DFT results

PBE run on BiSbO3 (R3m) finished: computed VBM–CBM gap = 2.82 eV